DFT results

BaCa$_{2}$Bi$_{2}$O$_{7}$ (I4/mmm) by r2SCAN meta-GGA => electrons per atom (filled shells, O 2p) 5.1, band centre from the Fermi level (filled shells, O 2p) -3.05 eV
monoclinic Rb₃Ho₂ErO₆ (C2/m, #12) by r²SCAN shifted to the HSE06 gap => refractive index at long wavelengths 1.83, electronic permittivity 3.33, refractive index at 589 nm 1.85, birefringence at long wavelengths 0.059, birefringence at 589 nm 0.063, Abbe number 43